Computed values

| formula | symmetry | method | intensity reflection coefficient at 450 nm [%] | intensity reflection coefficient at 550 nm [%] | intensity reflection coefficient at 633 nm [%] | intensity reflection coefficient at 650 nm [%] |
|---|---|---|---|---|---|---|
| orthorhombic Au₂BaGa | Pmmn, no. 59 | r²SCAN | 51 | 58 | 58 | 59 |